Computed values

[r²SCAN, against HSE06's band edges] M'-YTaO4, Ti_Ta: E_C − E_D = 4.50 eV, acceptor ionization energy = 1.18 eV, deepest defect level measured from the nearest band edge = 1.18 eV, defect-related photoluminescence (PL) peak energy = 3.52 eV, classical carrier capture barrier ΔE_b = 2.81 eV
[a hydrogen-like model (on r²SCAN's band mass)] monoclinic Nb1 O4 Sn1 (Cm), Li_i (remark: a hydrogen-like estimate): E_C − E_D = 0.01 eV, deepest defect level measured from the nearest band edge = 0.01 eV
[r²SCAN, against HSE06's band edges] Ca2AgTaO6 (P21/m), Sb on Ta's site: E_C − E_D = 1.51 eV, deepest defect level measured from the nearest band edge = 0.17 eV
[a hydrogen-like model (on r²SCAN+rVV10's band mass)] cubic ordered In0.75Ga0.25Sb (P-43m), Al_i (remark: a hydrogen-like estimate): E_C − E_D = 0.00 eV